Calculated properties

InAlRuO6 [P-31c] | DFT-r2SCAN | mean Bader charge (In): 2.06 e | mean Bader charge (Al): 2.59 e | mean Bader charge (Ru): 2.27 e | mean Bader charge (O): -1.15 e
C12H15Cl2NO2S [Cc] | r2SCAN+rVV10 | mean Bader charge (C): 0.04 e | mean Bader charge (H): 0.06 e | mean Bader charge (O): -1.39 e | mean Bader charge (N): -1.50 e | mean Bader charge (S): 3.29 e | mean Bader charge (Cl): -0.22 e
Cs3Pr2HoSe6 [C2/m] | r2SCAN+rVV10 | mean Bader charge (Cs): 0.77 e | mean Bader charge (Pr): 1.90 e | mean Bader charge (Ho): 1.91 e | mean Bader charge (Se): -1.34 e
K3Mg2CdH9 [P-3m1] | DFT-r2SCAN | mean Bader charge (K): 0.79 e | mean Bader charge (Mg): 1.65 e | mean Bader charge (Cd): 0.79 e | mean Bader charge (H): -0.72 e